Computed values

With r2SCAN+rVV10, we obtain for HfO2:Y (Pca2₁, 6.25% cation-site substitution, 1.56% of O sites vacant for charge balance) ((111) film at -2% biaxial strain, one quasi-random Hf30Y2O63 cell, single domain, axis 1 the long one and 3 along the polarization as counted from fluorite) (remark: not checked against measurements) an effective piezoelectric coefficient d33,f of a clamped film along the film normal of -2.88 pm/V. Calculations on HfO2:Sc (Pca2₁, 6.25% cation-site substitution, 1.56% of O sites vacant for charge balance) ((001) film at -2% biaxial strain, one quasi-random Hf30Sc2O63 cell, single domain, axis 1 the long one and 3 along the polarization as counted from fluorite) with DFT-LDA (remark: not checked against measurements) yield an effective piezoelectric coefficient d33,f of a clamped film along the film normal of -1.81 pm/V. Calculations on wurtzite GaN containing 8.33 at.% gadolinium relative to total cations ((0001) film at +3% biaxial strain, one quasi-random Ga44Gd4N48 cell, single domain) with DFT (PBEsol) (remark: the same calculation in r2SCAN+rVV10 missed its lab check) yield an effective piezoelectric coefficient d33,f of a clamped film along the film normal of 5.38 pm/V. Calculations on Hf0.5Zr0.5O2:Sb (Pca2₁, 18.8% cation-site substitution, 4.69% of O sites vacant for charge balance) (stress-free, one quasi-random Hf13Zr13Sb6O61 cell, single domain, axis 1 the long one and 3 along the polarization as counted from fluorite) with DFT-LDA (remark: not checked against measurements) yield a thin-film piezoelectric coefficient d33,f along c, substrate-clamped of -3.52 pm/V. Calculations on wurtzite AlN co-doped with Mg (16.7% of cation sites) and Hf (16.7% of cation sites) ((0001) film at -1% biaxial strain, one quasi-random Al32Mg8Hf8N48 cell, single domain) with r2SCAN meta-GGA (remark: the same calculation in r2SCAN+rVV10 missed its lab check) yield an effective piezoelectric coefficient d33,f of a clamped film along the film normal of 7.59 pm/V. With DFT-LDA, we obtain for wurtzite AlN containing 16.7 at.% scandium relative to total cations ((0001) film at 0% biaxial strain, one quasi-random Al40Sc8N48 cell, single domain) (remark: not checked against measurements) an effective piezoelectric coefficient d33,f of a clamped film along the film normal of 8.12 pm/V. With r2SCAN+rVV10, we obtain for O-deficient orthorhombic Pca2_1 HfO2 with uncompensated vacancies on 3.12% of the O sites ((001) film at 0% biaxial strain, Hf32O62 cell, single domain, axis 1 the long one and 3 along the polarization as counted from fluorite) (remark: not checked against measurements) an effective piezoelectric coefficient d33,f of a clamped film along the film normal of -4.40 pm/V. Calculations on wurtzite GaN containing 33.3 at.% yttrium relative to total cations ((0001) film at +1% biaxial strain, one quasi-random Ga32Y16N48 cell, single domain) with DFT (PBEsol) (remark: the same calculation in r2SCAN+rVV10 missed its lab check) yield an effective piezoelectric coefficient d33,f of a clamped film along the film normal of 10.90 pm/V.